RbKNaF3 (Imm2) by DFT (r2SCAN) → cell volume per atom 18.9 Å^3/atom
PdNiSi2 (Pmm2) by HSEsol → cell volume per atom 12.4 Å^3/atom
MgLaAuGe2 (I-4m2) by HSE03 → cell volume per atom 21.2 Å^3/atom
TiSnPtS6 (R3), (0001) plane strained biaxially by +2.4% by rVV10 → cell volume per atom 21.7 Å^3/atom
Y3C (Immm) by DFT (r2SCAN) → cell volume per atom 25.9 Å^3/atom
Sr2AgZn (P4/mmm) by SG4 → cell volume per atom 28.6 Å^3/atom
Cd5ZnS4Se2 (P3m1) by DFT (r2SCAN) → cell volume per atom 25.5 Å^3/atom
BaHfP2O8 (C2/m) by DFT (r2SCAN) → cell volume per atom 14.9 Å^3/atom
Ag9Cu (P4/mmm) by DFT (r2SCAN) → cell volume per atom 16.7 Å^3/atom
BaRhCoAs2 (F222) by PET-OMat-S (machine-learned potential) → cell volume per atom 21.0 Å^3/atom
Rh3Pt6Zn2Cd (C2/m) by r²SCAN+rVV10+SOC → cell volume per atom 14.6 Å^3/atom
RbZnCdBO3Cl2 (R3) by DFT (PBEsol) → cell volume per atom 23.1 Å^3/atom
Li2TiTeO6 (Fm-3m) by mBEEF → cell volume per atom 11.0 Å^3/atom
SrMg2As2 (P-3m1) by B3LYP → cell volume per atom 25.7 Å^3/atom
Zr2TiAg (P4/mmm) by PET-MAD-S 1.6 (machine-learned potential) (remark: doubtful: it relaxed to a cell whose proportions differ from the given one's by over 8%) → cell volume per atom 20.4 Å^3/atom
YLiGa (P6_3/mmc), under an applied pressure of 4 GPa by hybrid DFT (HSE06) → cell volume per atom 19.9 Å^3/atom